Computed values

Compound & Method & Interatomic distance R(Ti-O) of the newly created bond in the first product [Å] & Mayer bond order of the first product's new titanium–oxygen bond & q_Ti (Hirshfeld, product 1) [e] & d(H–N) of the new bond in the second product [Å] & Mayer bond order of the new H-N bond in the second product \\
\hline
gas-phase protolysis Ti(N(CH$_{3}$)$_{2}$)4 + H$_{2}$O$_{2}$ → Ti(N(CH$_{3}$)$_{2}$)3(OOH) + HN(CH$_{3}$)$_{2}$ & ωB97X-D3(BJ) & 1.90 & 1.13 & 0.49 & 1.01 & 0.98 \\